rev-vdW-DF2//r2SCAN+rVV10 gives tricarbonyl(trimethylenemethane)ruthenium adsorbed on NH-functionalized TiN(111) with all sites of the next N plane taken by NH (0.93 nm² periodic slab model) (remark: not checked against measurements) a molecular E<sub>ads</sub>, negative for exothermic adsorption of -0.42 eV.